r²SCAN+rVV10 predicts that GeSi₁₀C₃ in R3m (remark: doubtful: it includes the strain energy of another functional's geometry) has a heat of formation of 0.6 eV atom⁻¹.
LDA gives C₆H₁₄Cl₄CoP₂ in P2₁/c (remark: doubtful: it includes the strain energy of another functional's geometry) a heat of formation of -0.4 eV atom⁻¹.
PBEsol gives Pt₃CuAl₄ in Pmmm a heat of formation of -0.8 eV atom⁻¹.
PET-OMat-S (machine-learned potential) gives LaRh₂Si₂ in I4/mmm a heat of formation of -1.1 eV atom⁻¹.
GAM gives CsCuBr₂I in I4/mmm a heat of formation of -0.9 eV atom⁻¹.
PET-OMAD-S+D3(BJ) (machine-learned potential) gives ZnAs₂Te in R3m a heat of formation of 0.0 eV atom⁻¹.
LDA predicts that NbB3 in R-3m (remark: doubtful: it includes the strain energy of another functional's geometry) has a heat of formation of -0.6 eV atom⁻¹.
r²SCAN predicts that In₆GaAs₇ in R3 has a heat of formation of -0.4 eV atom⁻¹.
HSE06 gives Cd₂MgSSe₂ in P-3m1 (remark: doubtful: it includes the strain energy of another functional's geometry) a heat of formation of -0.9 eV atom⁻¹.
LDA predicts that CdB2GeO6 in R-3 (remark: doubtful: it includes the strain energy of another functional's geometry) has a heat of formation of -2.2 eV atom⁻¹.
vdW-DF predicts that FeCo₂Al₄ in I4/mmm (remark: doubtful: it includes the strain energy of another functional's geometry) has a heat of formation of -0.4 eV atom⁻¹.
HSE06 predicts that ScInAl₂N₄ in Cmmm has a heat of formation of -0.9 eV atom⁻¹.
r²SCAN+rVV10 gives PtRhNi in P3m1 (remark: doubtful: it includes the strain energy of another functional's geometry) a heat of formation of 0.0 eV atom⁻¹.
r²SCAN+D3(BJ) gives C6H9GaF3NO in P21/c a heat of formation of -0.7 eV atom⁻¹.
rev-vdW-DF2 predicts that Sn₃Cl₄Br₂ in P-3m1 has a heat of formation of -1.1 eV atom⁻¹.
HSE06 predicts that Hf₂TaC₂N in Imm2 has a heat of formation of -1.2 eV atom⁻¹.
PBEsol gives Ga₅AlSb₄As₂ in Cm a heat of formation of -0.2 eV atom⁻¹.
PBEsol gives ScLu2TaO7 in Cmcm a heat of formation of -3.4 eV atom⁻¹.
PBEsol gives Zr₄NiCu in I422 a heat of formation of -0.2 eV atom⁻¹.
MACE-MPA-0 (machine-learned potential) predicts that NiAs-type IrSn in P63/mmc has a heat of formation of -0.2 eV atom⁻¹.
r²SCAN predicts that BaV2O5 in C2/m has a heat of formation of -2.9 eV atom⁻¹.
PET-MAD-S 1.6 (machine-learned potential) predicts that Mg3La4Ag in P4/mmm has a heat of formation of -0.2 eV atom⁻¹.
PET-MAD-S 1.6 (machine-learned potential) predicts that AgZnIn₂ in R-3m has a heat of formation of 0.0 eV atom⁻¹.
HSE06 predicts that NbIr₂ in P6/mmm has a heat of formation of -0.3 eV atom⁻¹.
PBEsol gives CuNiCo₂O₄ in P2/m a heat of formation of -0.9 eV atom⁻¹.
r²SCAN gives W₂Fe₃As in P6₃/mmc (remark: doubtful) a heat of formation of 0.1 eV atom⁻¹.
HSE06 gives U₂Ta in P6/mmm a heat of formation of 0.0 eV atom⁻¹.
PBEsol gives WZnAl₂ in I4/mmm a heat of formation of -0.1 eV atom⁻¹.
PBEsol predicts that Cu2GeTe3 in Cc has a heat of formation of 0.0 eV atom⁻¹. In experiments on Cu2GeTe3 (phase not stated), the formation enthalpy is -92 kJ/mol (298 K, EMF).
PET-OMat-S (machine-learned potential) predicts that VMoNi₁₂In₂ in I4/mmm has a heat of formation of -0.1 eV atom⁻¹.
r²SCAN gives TaSi3C2Ge2 in P-4m2 a heat of formation of 0.2 eV atom⁻¹.
HSE06 gives BaMgBiTaO₆ in F-43m a heat of formation of -2.4 eV atom⁻¹.